Computed values

r2SCAN on r2SCAN+rVV10 geometries gives a substrate-free Hf₀.₅Zr₀.₅O₂ film 6 cation layers thick, cut parallel to the (100) plane of the monoclinic P21/c crystal (interleaved Hf and Zr planes, top and bottom surfaces each with 2 HCl adsorbed per 27 Å² cell) (remark: not checked against measurements; sensitive to the arrangement of H) a magnitude of the difference between its faces' vacuum levels of 0.00 eV.

r2SCAN on r2SCAN+rVV10 geometries predicts that a substrate-free ZrO₂ film 8 cation layers thick, cut parallel to the (001) plane of the tetragonal P42/nmc crystal (top and bottom surfaces each with 2 H₂O added per 26 Å², Miller indices of the 3.6 × 3.6 × 5.2 Å cell) (remark: not checked against measurements; it may have no barrier to the lower form; sensitive to the arrangement of H; only metastable) has a magnitude of the difference between its faces' vacuum levels of 0.01 eV.

r2SCAN on r2SCAN+rVV10 geometries gives a free-standing (100) film of 6 cation layers cut from non-polar orthorhombic (Pbcn) HfO2 (indexed on a 4.9 × 5.7 × 5.2 Å cell, with 1 × (O replaced by NH) on each face per 30 Å² cell) (remark: not checked against measurements; sensitive to the arrangement of H) a magnitude of the difference between its faces' vacuum levels of 0.00 eV.